First-principles data

We ran r2SCAN shifted to the HSE06 gap on CsCuF3 (cesium copper fluoride) (I4/mcm) and found that its n(0) is 1.60, its ε_inf is 2.56, its refractive index at 589 nm is 1.62, its long-wavelength Δn is 0.108, its birefringence at 589 nm is 0.127 and its Abbe value is 36.
We ran r2SCAN on Ca3Pd4Sn2 (C2/m) and found that its spectral width of the indefinite-permittivity range is 0.16 eV and its average imaginary part of the interband relative permittivity (800–2500 nm) is 28.
We ran HSE06 on NaAgCeCl6 (sodium silver cerium chloride) (P-31c) and found that its theoretical minimum direct energy gap is 2.11 eV, its theoretical energy gap including spin-orbit interaction is 1.95 eV and its theoretical lowest direct bandgap including spin-orbit interaction is 1.95 eV.
When K2TlI3 (potassium thallium iodide) (Immm) is calculated with r2SCAN+rVV10 shifted to the HSE06 gap, the n(0) is 1.94, the ε_inf is 3.75, the refractive index at 589 nm is 2.02, the long-wavelength Δn is 0.039, the birefringence at 589 nm is 0.061 and the Abbe value is 16.
We ran r2SCAN+U on Ca2NiVO6 (calcium nickel vanadium oxide) (P21/m) and found that its Ni-site Vzz is 1.59 ×10²¹ V/m², its EFG asymmetry parameter η at the Ni site is 0.53, its unsigned quadrupole coupling constant (QCC) of Ni is 6.21 MHz, its highest pure quadrupole resonance frequency of nickel is 3.25 MHz, its V-site Vzz is 3.43 ×10²¹ V/m² and its EFG asymmetry parameter η at the V site is 0.14.
When GaSnTe (gallium tin telluride) (R-3m) is calculated with r2SCAN+rVV10, the volume is 32.2 A^3/atom.
We ran r2SCAN on Sr2Ca2Ni3C5 (strontium calcium nickel carbide) (C2/m) and found that its average net Bader charge per Sr atom is 1.43 e, its average net Bader charge per Ca atom is 1.43 e, its average net Bader charge per Ni atom is -0.21 e and its average net Bader charge per C atom is -1.02 e.
We ran r2SCAN on Pd4SnSi (Pnma) and found that its volume is 15.7 A^3/atom.